{"formula": "InGaZnO4 in a low-density amorphous state at 5.24 g/cm³", "case": "O atom (bonded to 2 Ga and 1 Zn at 1.83 to 1.94 Å), melt-quench model no. 6, without defects", "xc": "r2SCAN with semicore states", "remark": "such values missed their lab check; a learned potential made the glass", "quadrupole coupling C_Q of ¹⁷O [MHz]": 5.36}